According to rev-vdW-DF2, (2,4-dimethylpentadienyl)(ethylcyclopentadienyl)ruthenium adsorbed on bare Co(0001) (molecular adsorption, coverage 0.68 nm⁻²) (remark: partly dissociated, with a bond stretched by over 18%; at best metastable, as a reacted form is lower in r2SCAN+rVV10) has a shortest Ru(adsorbate)-Co(surface) bond length of 2.43 angstrom.